At the HSE06 hybrid DFT level, Si incorporated on the Hf sublattice in HfO2 (space group Pca21) (charge +1, spin 1/2, about C1 symmetry, nucleus: Hf with 7 O at 2.04 to 2.32 Å, 3.54 Å from the atom with the most spin) (remark: the electron may be partly the host's own; the isotropic part lacks core polarization) shows a ¹⁷⁷Hf A-tensor eigenvalue of smallest magnitude of -4.86 MHz, a ¹⁷⁷Hf principal hyperfine coupling constant (middle by magnitude) of -5.21 MHz and a ¹⁷⁷Hf HFC principal value A_ii (greatest in magnitude) of -5.43 MHz. According to HSE06 hybrid DFT, an O interstitial in ordered Hf0.5Zr0.5O2 (space group Pc) (polar orthorhombic phase, Hf and Zr in alternate (001) planes, charge +1, spin 1/2, about C1 symmetry, nucleus: Hf with 7 O at 2.04 to 2.22 Å, 2.14 Å from the atom with the most spin) (remark: this charge is never the stable one; the isotropic part lacks core polarization) has a ¹⁷⁷Hf A-tensor eigenvalue of smallest magnitude of -2.51 MHz, a ¹⁷⁷Hf principal hyperfine coupling constant (middle by magnitude) of -4.01 MHz and a ¹⁷⁷Hf HFC principal value A_ii (greatest in magnitude) of -4.82 MHz. According to HSE06 hybrid DFT, the vacancy-vacancy pair (V(O)–V(O)) in HfSiO4 (space group I41/amd) (charge -1, spin 1/2, about C1 symmetry, nucleus: Hf with 6 O at 2.13 to 2.58 Å, with the most spin) (remark: hardly checked against measurements for such a metal; this charge is never the stable one; the orbital term is left out, and may be large; the isotropic part lacks core polarization) has a ¹⁷⁷Hf A-tensor eigenvalue of smallest magnitude of -23.2 MHz, a ¹⁷⁷Hf principal hyperfine coupling constant (middle by magnitude) of -25.2 MHz and a ¹⁷⁷Hf HFC principal value A_ii (greatest in magnitude) of -46.8 MHz.